DFT results

Compound & System & Functional & Remark & Result \\
\hline
pristine am-InGaZnO$_4$ surface & surface In atom (bonded to 4 O, and to C of the adsorbate; 1.1 Å below the adsorbate-free surface's top heavy atom) beside intact adsorbed AlMe3, adsorbed at a surface density of 0.86 × 10¹⁴ per cm² & HSE06 ΔSCF on r2SCAN+rVV10 geometries & its lab check passed, but had no case like this; one small patch, and a learned potential made the glass; its calibration, in a metal, may not carry over; at best metastable, as a reacted form is lower & binding energy E$_b$ of the indium 3d5/2 level with respect to the vacuum level of the surface without adsorbates (calibrated to one measured line) 450.45 eV \\
InP(100)-(2×2), ending in P dimers with one H each & - & HSE06 ΔSCF on r2SCAN+rVV10 geometries & its lab check passed, but had no case like this; its calibration, in a metal, may not carry over & interior In 3d5/2 BE (depth ≈ 6 Å, vs. E$_{vac}$, one-point calibration to experiment) 448.94 eV \\
α-cristobalite SiO$_2$(101) with 4.9 Q³ silanols/nm² & In atom (in C6H19HfInN3O2; bonded to 2 O and N, and to 2 O of the surface) of the adsorbed product of the step In-O-H* + Hf(NMe2)4 → In-O-Hf(NMe2)3* + HNMe2 (earlier: InMe3 binds at O-H and loses Me as CH4, then H2O replaces the grafted group's Me with OH, releasing CH4 (twice)), adsorbed at a surface density of 0.61 × 10¹⁴ per cm² & r2SCAN ΔSCF on r2SCAN+rVV10 geometries & its lab check passed, but had no case like this; its calibration, in a metal, may not carry over; the product may have lower forms & binding energy E$_b$ of the indium 3d5/2 level with respect to the vacuum level of the surface without adsorbates (calibrated to one measured line) 450.87 eV \\
fluorinated bixbyite In2O3(111), with 3.4 bridging F per nm² & surface In atom (bonded to 5 O; 1.2 Å below the surface's top heavy atom; one of 3 alike) & r2SCAN ΔSCF on r2SCAN+rVV10 geometries & its lab check passed, but had no case like this; its calibration, in a metal, may not carry over & binding energy E$_b$ of the indium 3d5/2 level with respect to the vacuum level on a scale anchored to one measured peak 449.95 eV \\